According to rev-vdW-DF2, AlI3* → AlI2* + I* on Al/Sc-terminated Al3Sc(111) with 3.0 Cp/nm² preadsorbed (2.03 nm² surface supercell) (remark: this method missed its lab check on clean surfaces' barriers; an adsorbed state may be short-lived; may include a further rebuilding of the surface) has an activation energy from the adsorbed reactant of 0.50 eV.
At the rev-vdW-DF2 level, the reaction CH3OH* → CH3* + OH* on Ir(211) precovered with 1.6 (EtCp) per nm² (1.82 nm² cell) (remark: this method missed its lab check on clean surfaces' barriers) shows an activation energy from the adsorbed reactant of 1.39 eV, an activation energy of the reverse reaction from the separately adsorbed products of 2.54 eV and an E_TS relative to the gas-phase reactant of 0.62 eV.
At the rev-vdW-DF2 level, the elementary step Ni(CH3N(CH3)CH2CHN(CH3)CH3)_ad → Ni_ad + CH3N(CH3)CH2CHN(CH3)CH3_ad on aluminum-terminated NiAl(100) (remark: this method missed its lab check) shows an activation energy from the adsorbed reactant of 1.23 eV.
At the RPBE//rev-vdW-DF2 level, the reaction Mo((CH3)3CN)2Cl2* → Mo((CH3)3CN)Cl2* + (CH3)3CN* on Mo(110) precovered with 2.3 (CH3)3CN per nm² (1.75 nm² surface supercell) (remark: it may split as it lands; the barrier may be too high, as the path starts above the reactants' lowest state; the reactant is unbound in this method, so this means little) shows an activation energy from the adsorbed reactant of 2.03 eV.
According to rev-vdW-DF2, the reaction Rh(C2H4)2(Cp)* → Rh(C2H4)2* + (Cp)* on Rh(111) precovered with 7.6 CO per nm² (1.57 nm² surface supercell) (remark: this method missed its lab check on clean surfaces' barriers; DFT didn't follow the whole path) has an activation energy from the adsorbed reactant of 0.67 eV.
At the rev-vdW-DF2 level, the reaction Ru(acac)3* → Ru(acac)2* + acac* on Ru(0001) precovered with 5.0 CH3 per nm² (1.59 nm² cell, acac: acetylacetonate) (remark: this method missed its lab check on clean surfaces' barriers; the barrier may be too high, as the path starts above the reactants' lowest state; a lower path may have been missed) shows an activation energy from the adsorbed reactant of 2.01 eV and an E_TS relative to the gas-phase reactant of 0.86 eV.
According to optB88-vdW//rev-vdW-DF2, CH3CH2CH2CH(ads) → CH3CH2CH2C(ads) + H(ads) on tetragonal MoSi2(110) (Mo/Si termination) (remark: the same calculation in rev-vdW-DF2 missed its lab check) has an activation energy from the adsorbed reactant of 0.24 eV.
At the optB88-vdW//rev-vdW-DF2 level, the surface reaction CH3NH2* → CH3NH* + H* over θ-CuAl2(101) (Al/Cu termination) (remark: the same calculation in rev-vdW-DF2 missed its lab check) shows an activation energy from the adsorbed reactant of 0.99 eV and an E_TS relative to the gas-phase reactant of -0.07 eV.
According to rev-vdW-DF2, the reaction W((CH3)3CN)2(N(CH3)2)2* → W((CH3)3CN)2(N(CH3)2)* + N(CH3)2* on Si-terminated tetragonal WSi2(112) (remark: this method missed its lab check; the saddle has no imaginary mode on a rigid slab; the surface itself rearranges; the barrier may be too low, as DFT didn't follow the whole path) has an activation energy from the adsorbed reactant of 0.34 eV and an E_TS relative to the gas-phase reactant of -2.78 eV.
According to rev-vdW-DF2, the reaction HiPr-amd* → iPr-amd* + H* on Al/Cu-terminated η2-CuAl(001) (axes b < c < a) (HiPr-amd: N,N'-diisopropylacetamidine, iPr-amd: N,N'-diisopropylacetamidinate) (remark: this method missed its lab check; the barrier may be far too high, as the path may not begin at the reactant's lowest pose) has an activation energy from the adsorbed reactant of 0.97 eV and an E_TS relative to the gas-phase reactant of -0.99 eV.
At the rev-vdW-DF2 level, the reaction EtCpH* → (EtCp)* + H* on Al-terminated Ni2Al3(10-11) (EtCpH: 1-ethylcyclopentadiene) (remark: this method missed its lab check) shows an activation energy from the adsorbed reactant of 0.60 eV and an E_TS relative to the gas-phase reactant of -1.39 eV.
At the RPBE//rev-vdW-DF2 level, the reaction Ru(acac)2(CO)2* → Ru(CH3C(O)CHC(CH2)O)(acac)(CO)2* + H* on Al/Ru-terminated RuAl(110) (acac: acetylacetonate) (remark: the reactant is unbound in this method, so this means little) shows an activation energy from the adsorbed reactant of 0.11 eV.